According to r²SCAN, AlBAs₂ in P4̄m2 has a volume of 18.2 Å³ per atom.